First-principles data

## ordered Hf₀.₅Zr₀.₅O₂ [Pc, no. 7], complex formed by a N dopant on an O site and an O-site vacancy, ordered alloy
PBE0 results
remark: a level of N_O–v_O may be missing
(3+/+) defect level above the top of the valence band: 2.26 eV
(+/0) defect level above the top of the valence band: 4.41 eV
acceptor ionization energy (0/−): 4.46 eV
(−/2−) defect level above the top of the valence band: 5.72 eV
(2−/3−) defect level above the top of the valence band: 5.73 eV

## Bi₂₅GaO₃₉ [P1, no. 1], Ni dopant on a Ga site
hybrid DFT (HSE06) results
(2+/+) defect level above the top of the valence band: 0.26 eV
(2+/+) defect level below the bottom of the conduction band: 3.16 eV
(+/0) defect level above the top of the valence band: 0.33 eV
donor ionization energy (+/0): 3.10 eV
acceptor ionization energy (0/−): 1.56 eV
(0/−) defect level below the bottom of the conduction band: 1.87 eV

## tin(II) oxide carbodiimide (Sn₂O(CN₂)) [Pccn, no. 56], F dopant on an O site
DD-RSH-CAM results
(+/−) defect level above the top of the valence band: 2.17 eV
(+/−) defect level below the bottom of the conduction band: 0.30 eV

## SrBi6O4(PO4)4 [P-1], Bi on Sr's site
hybrid DFT (HSE06) results
(+/−) defect level above the top of the valence band: 3.97 eV
(+/−) defect level below the bottom of the conduction band: 0.96 eV

## BaRh₂Si₉ [C2/c, no. 15], P dopant on a Si site, on the 4e position, fractional coordinates 0, 0.75, 0.25
r2SCAN with HSE06 band edges results
remark: further charges may be stable
(+/0) defect level above the top of the valence band: 0.33 eV
donor ionization energy (+/0): 0.01 eV

## BiMgVO5 [P21/c], Li on Mg's site
r2SCAN with HSE06 band edges results
acceptor ionization energy (0/−): 0.90 eV
(0/−) defect level below the bottom of the conduction band: 3.50 eV

## CdIn₄As₄S [R3m, no. 160], As-on-S antisite
hybrid DFT (HSE06) results
acceptor ionization energy (0/−): 0.04 eV
(0/−) defect level below the bottom of the conduction band: 0.44 eV

## α-quartz SiO2 [P3221], S on O's site next to interstitial Li
PBE0 results
remark: S_O–Li_i(+1) is lower with its parts further apart; the host may rearrange around S_O–Li_i(-1)
(+/−) defect level above the top of the valence band: 6.54 eV

## ordered Mg₀.₇₅Zn₀.₂₅O [P-43m, no. 215], H interstitial
DD-RSH-CAM results
(+/−) defect level above the top of the valence band: 5.42 eV
(+/−) defect level below the bottom of the conduction band: 1.07 eV

## beta-calcium orthosilicate [P2₁/c, no. 14], Nd dopant on a Ca site, on the 4e position, fractional coordinates 0.02, 0.0, 0.3
r2SCAN with HSE06 band edges results
remark: 4f levels left out
(+/0) defect level above the top of the valence band: 5.75 eV
donor ionization energy (+/0): 0.90 eV
acceptor ionization energy (0/−): 6.20 eV
(0/−) defect level below the bottom of the conduction band: 0.44 eV

## 4H-carborundum [P6₃mc, no. 186], complex formed by a Si-on-C antisite and a Si-on-C antisite
DFT (r2SCAN) results
(2+/+) defect level above the top of the valence band: 0.35 eV
(+/0) defect level above the top of the valence band: 0.79 eV

## CaMg₃SiN₄ [I4₁/a, no. 88], Al dopant on a Si site
r2SCAN with HSE06 band edges results
remark: further charges may be stable
acceptor ionization energy (0/−): 0.80 eV
(0/−) defect level below the bottom of the conduction band: 2.90 eV